Calculated properties

Within PBE+D3, LiSn$_2$As$_2$ in R$\bar{3}$m is found to have a longitudinal speed of sound of 3.63 km/s, a transverse speed of sound of 2.07 km/s and a Debye temperature of 240 K. Within RPBE, CsTa3O6(SeO3)2 in P-3m1 is found to have a computed least direct gap of 2.62 eV.